At the r2SCAN with HSE06 band edges level, CdSbS2Cl (Pnma) shows a p-type Fermi-level pinning energy relative to the valence band maximum of 0.65 eV and an n-type Fermi-level limit below the conduction band edge of 0.64 eV.

At the HSE06 level, Al_Mg in orthorhombic MgSiAsP (I212121) shows a (1+/0) donor level above the valence band of 1.85 eV and a donor ionization energy (1+/0) of 0.04 eV.